Calculated properties

formula  space group  system  functional  remark  result
monoclinic HfO2  #14  arsenic on the hafnium site (As_{Hf}), charge -1, no free-carrier scattering, 1e20 defects/cm³, axes a < b < c  r²SCAN + T-matrix and Boltzmann transport  this method missed its lab check on dopants that give free carriers; the defect's scattering is probably a little low; the host's anharmonic force constants fit less well than usual  κL along a at 300 K 11.8 W/mK; phonon thermal conductivity in the b direction at 300 K 13.1 W/mK; κ_lat normal to the ab plane at 300 K 10.1 W/mK
amorphous Ta4N (a-Ta4N)  -  without spin  r²SCAN  a learned potential made the glass  average atomic charge of N (Bader partitioning) -1.79 e; average atomic charge of Ta (Bader partitioning) 0.45 e
wurtzite ZnO with Na on 4.17% of the cation sites and compensating vacancies on 2.08% of the O sites  -  stress-free, one quasi-random Zn46Na2O47 cell  r²SCAN+rVV10  not checked against measurements  thickness-extensional coupling factor squared, k_t² 9.5 %
monoclinic InGaZnO4  #10  hafnium–vacancy defect pair (Hf_{In}–V_{In}), Ga and Zn ordered in rows, charge -1, spin 1/2, on the In site with 6 O at a mean 2.19 Å and the In site with 6 O at a mean 2.19 Å, about C1 symmetry, nucleus: In with 6 O at 2.13 to 2.21 Å, 5.06 Å from the atom with the most spin  r²SCAN on HSE06 geometries  the sign means little, as η is near 1  e²Qq/h of ¹¹⁵In 145 MHz
gas-phase reaction Sb(NEtMe)3 + H2O → Sb(NEtMe)2(OH) + HNEtMe  -  -  ωB97M(2)//PBE0-D3(BJ)  not checked against measurements  molar enthalpy of reaction, Δ_rH_m, at 298 K -27.2 kJ mol⁻¹
(2×1) phase of H-covered Si(001)  -  band of the symmetric B-H stretch of BH2 bonded to two Si (one mode per cell) at the reacting site after the step BH3(g) + H* → BH2* + H2(g) (at a surface Si atom), 2.4 nm² cell  PBEsol  not checked against measurements; the product may have lower forms  infrared intensity I⊥ (per cell, field perpendicular to the surface plane) 8.8 km/mol
amorphous Si3N4 with 4.3 NH2 and 4.3 NH per nm²  -  reaction NH2* + HCOOH → O2CH* + NH3, 1.16 nm² cell, gas at 10 Pa  transition-state theory on HSE06-D3(BJ)//r²SCAN+rVV10  r2SCAN+rVV10 missed its lab check on sticking probabilities; its edge-sharing tetrahedra may be unusually reactive; one patch of a glass that a learned potential made; the slab has a lower form  base-10 logarithm of the per-site net rate in s⁻¹ at 150 °C, assuming no competing reactions -0.3; base-10 logarithm of the per-site net rate in s⁻¹ at 250 °C, assuming no competing reactions -0.2; base-10 logarithm of the per-site net rate in s⁻¹ at 350 °C, assuming no competing reactions -0.1; base-10 logarithm of the per-site net rate in s⁻¹ at 450 °C, assuming no competing reactions 0.0
O vacancy near the amorphous HfO2/amorphous InGaZnO4 interface  -  1.5 Å into the amorphous HfO2 from interface 2, total charge 0, reaction: the O vacancy + H2 → 2 H on its cations  r²SCAN + transition-state theory with a kT/h prefactor  one path at one site in one model; not checked against measurements  log10 of the backward rate constant in s⁻¹, including ZPE correction, at 125 °C 0.4; log10 of the backward rate constant in s⁻¹, including ZPE correction, at 400 °C 5.7